Simulation summary

[DFT (PBE)] WC (Cmcm), (001) surface, 7.4 Å film: work function = 4.54 eV [experiment: WC (P-6m2): work function = 4.3 eV (approximate value)]
[r2SCAN meta-GGA] scandium oxide (100) surface (C2/m), 22.5 Å film: surface energy = 1.19 J/m2
[DFT (PBEsol)] Ti5C2N3 (100) surface (C2/m), 8.7 Å film: work function = 3.81 eV
[MS2] Ga3P2As (P3m1), Ga-site Fe (Fe_Ga) (next to 4 P), 1 in 12 (remark: doubtful: it includes the strain energy of another functional's geometry): energy of substitution = 1.80 eV
[WC] Na6O2BrCl (Fm-3m): theoretical max. energy gap near E_F = 2.143 eV, theoretical occupied-unoccupied gap = 2.143 eV
[r2SCAN meta-GGA] Fe3Co2Ni (P4/mmm): density of states N(E) averaged over approximately E_F ± 0.4 eV = 0.709 states/eV per atom, DOS spin polarization near E_F = -62.06 %, largest local magnetic moment (spin contribution) = 3.131 μ_B
[DFT (PBE)] SnGe3Si2N8 (Pm), Ge-site Al (Al_Ge) (site 1 of 3), 1 in 6 (remark: doubtful: the moment doesn't fit the electron count, so bands are partly filled on this k-mesh): theoretical max. energy gap near E_F = 1.914 eV, theoretical occupied-unoccupied gap = 0.000 eV
[DFT (PBEsol)] BiTiO3 (P4mm): density of states N(E) averaged over approximately E_F ± 0.4 eV = 0.503 states/eV per atom
[DFT (PBE)] L12 Ni3Fe (111) surface, 10.2 Å film: work function = 5.02 eV
[SevenNet-0 (machine-learned potential)] PdIrCo3 (P2/m): mean atomic volume = 12.6 Å³/atom
[DFT (PBEsol)] Sc2OSeTe (R3m): lattice parameter a = 3.642 Å, lattice constant c = 24.75 Å, calculated density = 5.474 g/cm³, ⟨d_NN⟩ = 2.464 Å, smallest interatomic separation = 2.105 Å
[MACE-MPA-0 (machine-learned potential)] ZrWC2 (P-6m2): C44 = 154.4 GPa, Poisson's ratio ν_H in the Hill approximation = 0.299, longitudinal sound speed in the polycrystalline material = 6.642 km s⁻¹, shear sound speed (polycrystalline) = 3.556 km s⁻¹, Θ_D (elastic) = 527.8 K
[PBE0@PBE] potassium phosphide (0001) surface (P63/mmc), 4.9 Å film: theoretical minimum direct energy gap = 1.669 eV
[vdW-DF-C09] SnGeBi4Te8 (C2/m), sheet, 1 layer: E_vac − E_VBM = 5.17 eV
[r2SCAN+D3(BJ)] β-cesium chloride (001) surface, 3.4 Å film: E_vac − E_VBM = 5.94 eV [experiment: CsCl (Pm-3m): ionisation energy = 7.71 eV (photoelectric threshold)]
[DFT (PBEsol)] defect chalcopyrite zinc thiogallate (I-4), neutral Ga monovacancy (V_Ga) (site 2 of 2), 35-atom cell: total spin moment m_s of the cell = 3 μ_B, largest local magnetic moment (spin contribution) = 0.324 μ_B
[rev-vdW-DF2] 3R-molybdenum diselenide, 2D form, 1 layer: m_e* = 0.56 m_0
[optB88-vdW] 1T-titanium diselenide: formation energy per atom = -1.19 eV/atom
[DFT-LDA] SnBiSbTe4 (R3m): formation energy per atom = -0.18 eV/atom
[PBE+rVV10L] SrPdCdGa2 (110) surface (P4/nmm), 8.8 Å film (remark: doubtful: it includes the strain energy of another functional's geometry): surface energy = 0.99 J/m2
[r2SCAN meta-GGA] InGa3Al2N6 (Pm), Al-site Pb (Pb_Al) (site 2 of 2), 1 in 4: lattice parameter a = 5.656 Å, unit-cell parameter b = 3.275 Å, lattice constant c = 8.030 Å, mean dopant-site bond length (CN = 4) = 2.228 Å, relative change in volume per atom = 5.677 %
[revPBE] NaLiBa2H6 (Fm-3m), Na-site Pb (Pb_Na), 1 in 4: energy of substitution = 3.39 eV
[vdW-DF-cx] FeIrAl2 (Fm-3m): theoretical band-gap energy = 0.00 eV
[DFT (PBE)] TiNbRu2 (110) surface (Fm-3m), 8.9 Å film: ⟨d_NN⟩ = 2.623 Å, extent of the slab's atomic coordinates along the surface normal = 6.763 Å, smallest interatomic separation = 2.524 Å
[TPSS] Mg5SSe3Te (100) surface (Imm2), 4.3 Å film: E_vac − E_CBM = 2.98 eV
[DFT (PBE)] Pt2Si3 (P63/mmc), Pd substituting for Pt, 1 in 12: energy of substitution = 0.56 eV
[r2SCAN+D3(BJ)] SnSi3SSe7 (P1): m_e* = 1.28 m_0
[r2SCAN meta-GGA] SrBi3 (Pm-3m), (111) surface, 14.4 Å film: density of states N(E) averaged over approximately E_F ± 0.2 eV = 0.572 states/eV per atom
[SCAN] Hf2TaGe4Si2 (C222) (remark: doubtful: it includes the strain energy of another functional's geometry): formation energy per atom = -0.41 eV/atom
[DFT-LDA] bismuth oxyselenide (101) surface (I4/mmm), 3.7 Å film: E_vac − E_VBM = 5.30 eV [experiment: Bi2O2Se (I4/mmm): ionisation energy = 5.1 eV (n-type, valence band level)]
[vdW-DF-cx] CuGaSTe (R3m), neutral Te-on-S antisite defect (Te_S), 28-atom cell, from the pure elements (remark: doubtful: it includes the strain energy of another functional's geometry): defect formation energy = 1.23 eV
[r2SCAN meta-GGA] zircon-type ZrSiO4 (110) surface, 9.4 Å film: ⟨d_NN⟩ = 1.715 Å, extent of the slab's atomic coordinates along the surface normal = 8.890 Å, smallest interatomic separation = 1.619 Å